ordered Ga₁.₅Al₁.₅N₂As (Pmm2) by r2SCAN => DOS within ~0.4 eV of E_F 0.096 states/eV per atom
Ni₂Mn₃Si (Fd3̄m), biaxially strained by +1.5% in the (001) plane, cell otherwise fixed by PBEsol => DOS within ~0.4 eV of E_F 0.711 states/eV per atom, spin polarization near the Fermi level -23.98 %, maximum local spin moment 3.308 μ_B, energy relative to the unstrained structure 5.821 meV atom⁻¹, mean in-plane stress (negative in compression) 5.247 GPa